First-principles data

the gas-phase dissociative electron attachment e⁻ + CF2BrI → CF2Br⁻ + I by CCSD(T)//ωB97X-D3(BJ) (remark: not checked against measurements) => thermochemical threshold energy at 0 K -0.26 eV
dissociative attachment of a free electron to InFCl2 (gas phase, products InFCl⁻ and Cl) by B2GP-PLYP-D3(BJ)//ωB97X-D3(BJ) (remark: not checked against measurements) => thermochemical threshold energy at 0 K 0.28 eV